First-principles data

Cl diffusion along the (11-22)[1-100] symmetric tilt grain boundary in hcp Ru by RPBE (remark: the same calculation in r2SCAN missed its lab check) => energy of the segregated solute minus that at its most stable site in bulk Ru -0.81 eV
N diffusion along the coincidence interface of Ru(0001) with N-terminated TiN(111), matched at 16:13 surface cells, rotated by 13.9°, TiN strained by 0.3% and 0.3% by RPBE (remark: the same calculation in r2SCAN missed its lab check; an idealized interface; some host atoms leave their sites in the lowest form) => energy of the segregated solute minus that at its most stable site in bulk Ru -0.82 eV